First-principles data

DFT-r2SCAN gives orthorhombic LaNiC2 (lanthanum nickel carbide) (Amm2, No. 38) a volume per atom of 13.9 Å³ per atom.